r²SCAN+rVV10+SOC predicts that skutterudite iridium triphosphide has a computed widest DOS gap near the Fermi level EF of 0.350 eV and a computed highest occupied to lowest unoccupied eigenvalue gap of 0.350 eV.

Hartree-Fock gives a neutral vacant Sc site in RbScTe₂ [P6₃/mmc] (cell size N_atoms = 32) (remark: doubtful: the k-mesh, or the interpolation on it, may be too coarse) a computed widest DOS gap near the Fermi level EF of 1.261 eV and a computed highest occupied to lowest unoccupied eigenvalue gap of 0.000 eV.

HSE06 hybrid DFT predicts that Ge replacing P (site 3 of 3) in Ga₄Al₃P₇ [R3] (1/21 substitution) has a computed widest DOS gap near the Fermi level EF of 1.984 eV and a computed highest occupied to lowest unoccupied eigenvalue gap of 0.000 eV.

r²SCAN+D3(BJ) predicts that Bi replacing Hg in Mg₂CdHgTe₄ [P3m1] (1/4 substitution) (remark: doubtful: the moment doesn't fit the electron count, so bands are partly filled on this k-mesh) has a computed widest DOS gap near the Fermi level EF of 0.541 eV and a computed highest occupied to lowest unoccupied eigenvalue gap of 0.000 eV.

HSE06 hybrid DFT predicts that Zn replacing Tl (site 1 of 2) in KNaTl₂O₂ [Cm] (1/12 substitution) has a computed widest DOS gap near the Fermi level EF of 1.674 eV and a computed highest occupied to lowest unoccupied eigenvalue gap of 0.000 eV.

HSE06 hybrid DFT predicts that Se substituting for P in K2AuP [Cmcm] (1 in 8) has a computed widest DOS gap near the Fermi level EF of 1.254 eV and a computed highest occupied to lowest unoccupied eigenvalue gap of 0.000 eV.

r²SCANh predicts that RbMnCl₂Br [I4/mcm] has a computed widest DOS gap near the Fermi level EF of 4.884 eV, a computed highest occupied to lowest unoccupied eigenvalue gap of 4.884 eV and a largest single-site spin moment (m_max) of 4.520 μB.

DFT (PBEsol) predicts that As replacing Se in HgGa₂S₂Se₂ [C2] (25% As-doped) has a computed widest DOS gap near the Fermi level EF of 0.771 eV and a computed highest occupied to lowest unoccupied eigenvalue gap of 0.000 eV.

r2SCAN meta-GGA gives a neutral native La interstitial in LaAgOSe [P4/nmm] (cell size N_atoms = 32) a computed widest DOS gap near the Fermi level EF of 2.026 eV and a computed highest occupied to lowest unoccupied eigenvalue gap of 0.000 eV.

HISS gives Br replacing S (site 5 of 7) in Zr₂Sn₂S₇Se [P3m1] (3.57% Br-doped) a computed widest DOS gap near the Fermi level EF of 1.258 eV and a computed highest occupied to lowest unoccupied eigenvalue gap of 0.000 eV.

HSE06 hybrid DFT predicts that neutral antisite As on the Al sublattice (site 1 of 3) in InAl₃AsSb₃ [P1] (cell size N_atoms = 32) has a computed widest DOS gap near the Fermi level EF of 0.542 eV and a computed highest occupied to lowest unoccupied eigenvalue gap of 0.542 eV.

HSE06 hybrid DFT gives Se replacing Sn in Sn₆SiO₈ [F4̄3m] (16.7% Se-doped) (remark: doubtful: the cell's symmetry or starting geometry may have kept it from a lower structure) a computed widest DOS gap near the Fermi level EF of 1.630 eV and a computed highest occupied to lowest unoccupied eigenvalue gap of 1.630 eV.